Calculated properties

With DFT (r2SCAN), we obtain for Rh1 S6 Ti3 in R3̄, #148 an average imaginary part of the interband relative permittivity (800–2500 nm) of 23. With DFT (r2SCAN), we obtain for Ag2 Ge3 Y2 in Cmcm, #63 an average imaginary part of the interband relative permittivity (800–2500 nm) of 24. Calculations on Mg1 Pt2 Rh1 in Cmmm, #65 with DFT (r2SCAN) yield an average imaginary part of the interband relative permittivity (800–2500 nm) of 43. With DFT (r2SCAN), we obtain for C2 Nb1 Ti3 in R3̄m, #166 an average imaginary part of the interband relative permittivity (800–2500 nm) of 27. Calculations on Zr2Ir3PtSi4 in P-4m2 with DFT (r2SCAN) yield an average imaginary part of the interband relative permittivity (800–2500 nm) of 26. With DFT (r2SCAN), we obtain for WPd3Pt4 in I4/mmm an average imaginary part of the interband relative permittivity (800–2500 nm) of 77. With DFT (r2SCAN), we obtain for TcAl6 in Cmcm an average imaginary part of the interband relative permittivity (800–2500 nm) of 25. With DFT (r2SCAN), we obtain for Au10 Ca1 Ga2 in Fmmm, #69 an average imaginary part of the interband relative permittivity (800–2500 nm) of 56. Calculations on Cu5 Ni4 in I4/mmm, #139 with DFT (r2SCAN) yield an average imaginary part of the interband relative permittivity (800–2500 nm) of 31. With DFT (r2SCAN), we obtain for Sn3 Sr1 Zn1 in I4mm, #107 an average imaginary part of the interband relative permittivity (800–2500 nm) of 16. With DFT (r2SCAN), we obtain for B1 Ir2 Zn1 in P6₃/mmc, #194 an average imaginary part of the interband relative permittivity (800–2500 nm) of 17. Calculations on Ir1 La1 Sr1 in P2₁/m, #11 with DFT (r2SCAN) yield an average imaginary part of the interband relative permittivity (800–2500 nm) of 31. With DFT (r2SCAN), we obtain for Al6 Au1 Ge4 La2 in R3̄m, #166 an average imaginary part of the interband relative permittivity (800–2500 nm) of 15. With DFT (r2SCAN), we obtain for Au2 Cu1 Pt1 in P4mm, #99 an average imaginary part of the interband relative permittivity (800–2500 nm) of 30. Calculations on Ge2 Ho1 Rh1 in Immm, #71 with DFT (r2SCAN) yield an average imaginary part of the interband relative permittivity (800–2500 nm) of 26. With DFT (r2SCAN), we obtain for Ga3 La2 Mg1 Rh4 in P4̄m2, #115 an average imaginary part of the interband relative permittivity (800–2500 nm) of 39. Calculations on Zr3Pt3ZnAl2 in Amm2 with DFT (r2SCAN) yield an average imaginary part of the interband relative permittivity (800–2500 nm) of 25. With DFT (r2SCAN), we obtain for Sn2 Tm1 Zn1 in P4/nmm, #129 an average imaginary part of the interband relative permittivity (800–2500 nm) of 28. Calculations on Y4IrIn3 in P4/mmm with DFT (r2SCAN) yield an average imaginary part of the interband relative permittivity (800–2500 nm) of 31. With DFT (r2SCAN), we obtain for B2 Cr1 Ta1 in Amm2, #38 an average imaginary part of the interband relative permittivity (800–2500 nm) of 29. With DFT (r2SCAN), we obtain for Ag3 Al1 in Imm2, #44 an average imaginary part of the interband relative permittivity (800–2500 nm) of 23. With DFT (r2SCAN), we obtain for B6 Mg2 Ru1 in Pbam, #55 an average imaginary part of the interband relative permittivity (800–2500 nm) of 15. With DFT (r2SCAN), we obtain for Ag1 C1 Ir1 Sc2 in P4/mmm, #123 an average imaginary part of the interband relative permittivity (800–2500 nm) of 30. With r²SCAN+rVV10, we obtain for As1 Br1 Ca1 Yb1 in R3m, #160 an average imaginary part of the interband relative permittivity (800–2500 nm) of 4.2. Calculations on Cu1 Hf5 Sb3 in P6₃/mcm, #193 with DFT (r2SCAN) yield an average imaginary part of the interband relative permittivity (800–2500 nm) of 37. With DFT (r2SCAN), we obtain for Hf6PtSn2 in P-62m an average imaginary part of the interband relative permittivity (800–2500 nm) of 25. Calculations on Hf2AuZn2 in P4/mbm with DFT (r2SCAN) yield an average imaginary part of the interband relative permittivity (800–2500 nm) of 26. Calculations on As3 Au4 Ba1 in P4/mmm, #123 with DFT (r2SCAN) yield an average imaginary part of the interband relative permittivity (800–2500 nm) of 26. With DFT (r2SCAN), we obtain for Ag1 Ba2 Pd1 in P2₁/m, #11 an average imaginary part of the interband relative permittivity (800–2500 nm) of 13. Calculations on C2 Ir1 U2 in I4/mmm, #139 with DFT (r2SCAN) yield an average imaginary part of the interband relative permittivity (800–2500 nm) of 39. With DFT (r2SCAN), we obtain for Ir1 La1 in P6₃/mmc, #194 an average imaginary part of the interband relative permittivity (800–2500 nm) of 28. Calculations on Cu2 Ge1 Hf1 in Cmcm, #63 with DFT (r2SCAN) yield an average imaginary part of the interband relative permittivity (800–2500 nm) of 25.